## NiAl(110) surface carrying 13.0 adsorbed oxygen atoms per nm², with no adsorbates beforehand, surface area of 0.92 nm² per cell
r2SCAN+rVV10 results
remark: a rebuilt layer, which a real surface needn't reach; from a provisional projection; r2SCAN+rVV10's magnetism here may be an artefact
average Al-Ni back-bond ICOHP before surface modification (bonds that stay intact, surface Al that receives 1 added O): -1.40 eV
avg. ICOHP (Al–Ni back bonds, intact), after modification, surface Al bound to 1 added O: -1.65 eV

## S-covered Ni(100) at a coverage of 16.7 S atoms/nm², starting from the clean surface, surface area of 0.96 nm² per cell
r2SCAN+rVV10 results
remark: a rebuilt layer, which a real surface needn't reach; from a provisional projection; its electronic state is in doubt
mean ICOHP of the intact Ni–Ni back bonds before modification, for surface Ni bonded to 2 S of the added atoms: -1.02 eV
⟨ICOHP⟩ of intact Ni–Ni backbonds, after modification, surface Ni with 2 added S: -0.97 eV